anti-CdI2-type Ti₂O in P3̄m1, no. 164, (101̄0) slab, 15.5 Å slab | PBE | workfunction 3.6 eV
PtNiGe₂ in Pmn2₁, no. 31, (100) slab, 7.3 Å slab | optB88-vdW | workfunction 4.9 eV
Mn₃Ge in Pm3̄m, no. 221, (111) slab, 4.1 Å slab | PBEsol | workfunction 4.8 eV
TiTaSiGe in Pmn2₁, no. 31, (100) slab, 5.2 Å slab | PBE | workfunction 4.4 eV
RuPdZnPb in P4mm, no. 99, (110) slab, 4.6 Å slab | rev-vdW-DF2 | workfunction 4.3 eV
half-Heusler TiPtGe in F4̄3m, no. 216, (110) slab, 6.3 Å slab | PBEsol | workfunction 4.4 eV
PtNiSi₂ in Pmn2₁, no. 31, (100) slab, 5.3 Å slab | PBE | workfunction 4.7 eV
Fe3Sn in P63/mmc, (0001) surface, 6.4 Å film | PBEsol | workfunction 4.7 eV
fluorite-type Al₂Cu, (110) slab, 8.2 Å slab | PBEsol | workfunction 4.7 eV
Fe₃CoPdNi in Cm, no. 8, (010) slab, 7.2 Å slab | r2SCAN | workfunction 4.6 eV
NiAs-type CrSb in P63/mmc, (10-10) surface, 3.4 Å film | r2SCAN+rVV10 | workfunction 4.9 eV
PdNiGe in P4/nmm, (001) surface, 12.4 Å film | PBE | workfunction 4.3 eV